Zr₂TlPbP in #156 by r2SCAN+rVV10 -> density 8.87 g/cm³, energy above competing phases 172 meV/atom, cohesive energy 4.83 eV/atom, states at Fermi level 0.60 per eV per atom
K₂PdP₂ in #63 by HISS -> calculated band gap by HISS 1.96 eV, calculated excess of the least direct gap over the band gap by HISS 0.25 eV
WB₃ in #164 by r2SCAN -> density 10.28 g/cm³, energy above competing phases 19 meV/atom, cohesive energy 6.93 eV/atom, states at Fermi level 0.08 per eV per atom
β-Li₂SO₄ in #14 by r2SCAN -> density 2.24 g/cm³, energy above competing phases -142 meV/atom, cohesive energy 4.54 eV/atom; vs experiment: density = 2.22 g/cm³ (monoclinic)
Au₂HfAl in #225, (111) face by r2SCAN+rVV10 -> surface energy 1.45 J/m2
Si: silicon with 1 As and 1 Sb added, and 3 Si removed, in charge state −1, structure 8d05f1 by PBEsol -> energy from the start -0.83 eV
cubic K₂SnBr₆ by r2SCAN+rVV10 -> net magnetic moment 0.00 μB/atom
CeNi₂B₂C in #139 by r2SCAN -> formation energy -0.51 eV/atom
La2LuMg in Fm-3m by a learned potential, which relaxed it where DFT didn't -> volume, as a learned potential alone relaxes it 31.73 Å³ per atom, formation energy, as a learned potential alone relaxes it 0.005 eV per atom, energy above rivals, as a learned potential alone relaxes it 73 meV per atom
NbRuBi in #99 by r2SCAN+rVV10 (remark: the magnetic order is undecided) -> largest atomic moment 0.26 μB, magnetisation 0.02 T, size of the spin polarisation at Fermi level 29 %, lead of parallel spins over the best other order 1 meV per magnetic atom
WRh₂ in #63 by r2SCAN -> density 15.11 g/cm³, energy above competing phases 49 meV/atom, cohesive energy 6.50 eV/atom, states at Fermi level 0.76 per eV per atom
HfSnO₃ in #148 by vdW-DF-cx -> volume 17.0 Å³/atom